Computed values

When LiNb₈O₁₄ (space group Pbam, no. 55) is calculated with DFT (r2SCAN), the main component Vzz of the EFG tensor at Li is -0.06 ×10²¹ V/m², the quadrupole asymmetry parameter for lithium is 0.20, the Li quadrupolar coupling magnitude is 0.061 MHz and the highest zero-field quadrupole resonance frequency of the Li nuclei is 0.031 MHz.